First-principles data

Task: estimate the ωB97M-V/SMD//B3LYP-D4 result for the transition state in the aqueous cleavage of the Ge-H bond of GeH2(SiH3)-H (a cluster model of SiGe) by HF with H3O⁺ (3 further explicit waters, etchant at 1 mol/L, its parts already together, direct path with no adduct; at this point: Ge-F forms, Ge-H breaks and 3 H transfers).
Answer: Ge-H Wiberg bond order (bond to the leaving group) 0.42, intrinsic atomic orbital charge on the central Ge 0.48 e, intrinsic atomic orbital charge on the leaving H -0.17 e and Ge-F Wiberg bond order (forming bond) 0.24